{"formula": "ordered Hf0.5Zr0.5O2", "sg": "P-4m2, tetragonal", "case": "neutral point defect V_Zr, supercell of 24 atoms", "xc": "DFT (PBE)", "net spin moment of the cell [μB]": 4, "largest spin moment on one atom [μB]": 0.749}
{"formula": "Li2CrO4 (dilithium chromate)", "sg": "Cmcm, orthorhombic", "case": "vanadium substitutional on Cr, with 25% vanadium", "xc": "r2SCAN meta-GGA", "net spin moment of the cell [μB]": 1, "largest spin moment on one atom [μB]": 0.258}